DFT results

compound  space group  case  functional  result
ZnO2  Pa-3  (110) surface, 6.9 Å film  DFT (r2SCAN)  computed min. direct gap 2.094 eV
CaMgIn(001)  Pnma, no. 62  17.5 Å film  DFT (r2SCAN)  surface energy 0.84 J m-2
Ra2Sn  Fm-3m  (311) surface, 10.2 Å film  SCAN+rVV10  mean density of states in a window of roughly ±0.2 eV centred on EF 0.935 states/eV per atom
TaRh2  Cmcm, no. 63  -  DFT-PBEsol  E_form -0.55 eV per atom
Co2Pd2Ni(11-20)  R3m, no. 160  3.9 Å film  PBEsol+DMFT  computed energy gap 0.00 eV
Cs2PtF4Br2  I4/mmm, no. 139  -  DFT-PBEsol  E_form -1.83 eV per atom
Hf2PtS2Se4  Cm, no. 8  -  r²SCAN+D3(BJ)  computed energy gap 1.00 eV
InBi2Te4  R-3m, no. 166  neutral vacant tellurium site (Va_Te) (3-fold site), 28-atom cell  r²SCAN+D3(BJ)  mean outward relaxation of the nearest neighbours around the defect -0.118 Å; maximum host-atom displacement 0.141 Å